Calculated properties

| crystal | symmetry | system | theory | remark | top optical phonon [cm⁻¹] | measured |
|---|---|---|---|---|---|---|
| In2Rh | Fm-3m | - | DFT-LDA | without LO-TO splitting | 174 | - |
| LaRh2Pd4 | I4/mmm | - | GGA-PBEsol | without LO-TO splitting | 231 | - |
| CdPb4Se2Te3 | R3m | - | GGA-PBEsol | without LO-TO splitting | 137 | - |
| CoPtO2 delafossite | - | (10-10)-plane biaxial strain: +3% | HSE | without LO-TO splitting | 703 | unstrained CoPtO2 (delafossite, R-3m): highest zone-centre phonon 728 cm⁻¹ (A1g, highest of Raman-active modes only, Raman scattering) |
| Ga3Ag2Ta | P4mm | - | r²SCAN | without LO-TO splitting | 202 | - |
| Pd2WTi3 | Cmmm | under 4.5 GPa pressure | r²SCAN | without LO-TO splitting | 271 | - |
| γ-H4NBr | P4/nmm | -0.75% [100] uniaxial strain | PET-OMAD-S+D3(BJ) (machine-learned potential) | without LO-TO splitting | 3109 | unstrained H4NBr (phase II, disordered cubic (CsCl type), P-43m): highest zone-centre phonon 3135 cm⁻¹ (single crystal, 300 K, F2 N-H stretch (nu3), highest Raman-active fundamental, Raman scattering) |
| InHSe | P-1 | - | DFT-LDA | doubtful: it relaxed to a cell whose proportions differ from the given one's by over 8%; without LO-TO splitting | 4283 | - |